DFT results

Pnma LaBO3(101) on I4/mmm Ba2ZrS4(001)
functional: r²SCAN+rVV10 with HSE06 band edges
valence offset (film less substrate): -2.02 eV
conduction offset (film less substrate): 3.35 eV

Nd2O3 (0001) (P-3m1) on top of SrTiO3 (100) (Pm-3m)
functional: r²SCAN+rVV10 with HSE06 band edges
remark: 4f levels left out
valence offset (film less substrate): 0.0193 eV
conduction offset (film less substrate): 1.96 eV

Ti5Al2C3 (0001) (R-3m) on a SrS (100) (Fm-3m) substrate
functional: r²SCAN+rVV10 with HSE06 band edges
remark: this method failed a lab check: a barrier's change between two metals on one substrate
electron barrier: 0.0471 eV
hole barrier: 3.37 eV

AgAlTe2 (110) (I-42d) on top of Zn2SnO4 (010) (Imma) [spinel (110)]
functional: r²SCAN+rVV10 with HSE06 band edges
valence offset (film less substrate): 2.02 eV
conduction offset (film less substrate): 1.17 eV

Al0.4375Ga0.5625P0.8125Sb0.1875/GaAs1−xPx (x = 0.625) heterojunction on a (001) GaAs0.375P0.625 substrate
functional: HSE06 with spin–orbit coupling
electron barrier from the first layer into the second: 0.371 eV
hole barrier from the first layer into the second: 0.0570 eV
calculated first layer's gap: 1.61 eV
calculated second layer's gap: 2.04 eV

ML MoS2 in contact with Sn (101)
functional: r²SCAN+rVV10
unrelaxed work of separation: 0.405 J/m²
spacing: 3.13 Å
work function of the contact: 4.13 eV
change of vacuum level on adding the sheet: 0.455 eV

MoS2 (0001) (R3m) with a SmSF (001) (P4/nmm) overlayer
functional: r²SCAN+rVV10
work of separation: 0.298 J/m²
shortest distance across: 3.48 Å
interface dipole: -0.105 eV

Y2Ge2O7 (P21/c)
functional: a fit to the RPA's screening (on r²SCAN's bands)
inverse range of the screening: 1.38 Å⁻¹

Rb2PtCl6 (111) (Fm-3m) on top of Ba3As2O8 (0001) (R-3m)
functional: r²SCAN+rVV10 with HSE06 band edges
valence offset (film less substrate): -1.11 eV
conduction offset (film less substrate): -4.37 eV

P63/mmc Er(10-10) on I4/mmm Ba2ZrS4(001), fit 2
functional: r²SCAN+rVV10
shortest distance across: 2.62 Å
interface dipole: 1.30 eV

In0.8125Ga0.1875As/In0.8125Ga0.1875As0.6875P0.3125 on InP(001)
functional: HSE06 with spin–orbit coupling
electron barrier from the first layer into the second: 0.147 eV
hole barrier from the first layer into the second: 0.160 eV
calculated first layer's gap: 0.421 eV
calculated second layer's gap: 0.728 eV

KNdS2 (10-11) (R-3m) on top of Si (110) (Fd-3m), fit 3
functional: r²SCAN+rVV10 with HSE06 band edges
remark: 4f levels left out
valence offset (film less substrate): -1.76 eV
conduction offset (film less substrate): 0.200 eV

Pnma CaTiO3(010) on F-43m BN(110)
functional: r²SCAN+rVV10 with HSE06 band edges
valence offset (film less substrate): -1.05 eV
conduction offset (film less substrate): -2.92 eV

Pmn21 AgCu2PS4(110) on I4/mmm Ca4As2O(001)
functional: r²SCAN+rVV10 with HSE06 band edges
valence offset (film less substrate): -1.11 eV
conduction offset (film less substrate): -0.479 eV

Pt (111) deposited on Al2O3 (100) (β-gallia structure)
functional: r²SCAN+rVV10 with HSE06 band edges
electron barrier: 3.80 eV

Pa-3 PtAs2(100) on I-43d Th3P4(100)
functional: r²SCAN+rVV10 with HSE06 band edges
conduction offset (film less substrate): 0.0928 eV

Fm-3m Li2Te(111) on Fm-3m SnF3(111)
functional: r²SCAN+rVV10 with HSE06 band edges
valence offset (film less substrate): 2.13 eV
conduction offset (film less substrate): 1.08 eV

BaTiO3 (110) (P4mm) with a NbGe2 (10-10) (P6222) overlayer
functional: r²SCAN+rVV10
shortest distance across: 1.89 Å
interface dipole: -0.128 eV

MoTeSe/WSe2 vdW heterojunction
functional: r²SCAN+rVV10 with HSE06 band edges
electron barrier from the lower sheet into the upper: -0.628 eV

TiC (100) (Fm-3m) with a MoC (10-10) (P-6m2) overlayer, fit 2
functional: r²SCAN+rVV10
work of separation: 3.03 J/m²
shortest distance across: 1.48 Å
contact potential: 0.755 eV

LaScO3 (100) (Pnma) with a Pd (100) (Fm-3m) overlayer
functional: r²SCAN+rVV10
remark: this method failed a lab check: work of separation
work of separation: 1.59 J/m²

Rh (111) deposited on La2O3 (0001) (A-type sesquioxide type)
functional: r²SCAN+rVV10 with HSE06 band edges
electron barrier: 2.84 eV

InxGa1−xP (x = 0.5)/InxAl1−xAs (x = 0.25) heterojunction on a (001) GaAs substrate
functional: HSE06 with spin–orbit coupling
electron barrier from the first layer into the second: 0.0276 eV
hole barrier from the first layer into the second: -0.177 eV
calculated first layer's gap: 1.94 eV
calculated second layer's gap: 1.79 eV

InAs1−xPx (x = 0.9375)/InxGa1−xAs (x = 0.4375) heterojunction on a (001) InP substrate
functional: HSE06 with spin–orbit coupling
electron barrier from the first layer into the second: -0.272 eV
hole barrier from the first layer into the second: -0.410 eV
calculated first layer's gap: 1.31 eV
calculated second layer's gap: 0.627 eV

film of CuTi on a-ZrO2
functional: DFT-r2SCAN
remark: a learned potential made the glass
work function of the parted electrode: 3.60 eV
unrelaxed work of separation: 3.79 J/m²

BaS3 (100) (P-421m) on top of SnO2 (110) (P42/mnm), fit 2
functional: r²SCAN+rVV10 with HSE06 band edges
valence offset (film less substrate): 2.00 eV
conduction offset (film less substrate): 1.60 eV

BeO (11-20) (P63mc) with a V3Ge (110) (Pm-3n) overlayer
functional: r²SCAN+rVV10
shortest distance across: 1.93 Å
interface dipole: 0.268 eV

La2O2Se (0001) (P-3m1) with an Al (111) (Fm-3m) overlayer, fit 3
functional: r²SCAN+rVV10
shortest distance across: 1.85 Å
interface dipole: 1.81 eV

P63/mmc CuScO2(10-10) on P63/mmc WSe2(0001)
functional: r²SCAN+rVV10
work of separation: 0.388 J/m²
shortest distance across: 2.76 Å
interface dipole: 0.0486 eV

Cu3GeTe4 (I-42m, No. 121), (211)-oriented surface
functional: r²SCAN+rVV10
surface energy: 0.62 J/m2

Au(111) on KTaO3(110) (cubic perovskite structure)
functional: r²SCAN+rVV10
remark: this method failed a lab check: a work of adhesion's change between two substrates
work of separation: 0.540 J/m²
work of adhesion (at most twice the metal's surface energy): 0.544 J/m²
contact angle: 124 degrees

CaWO4 (001) (I41/a) with a Si (100) (Fd-3m) overlayer
functional: r²SCAN+rVV10
work of separation: 0.869 J/m²
shortest distance across: 1.78 Å
interface dipole: 1.63 eV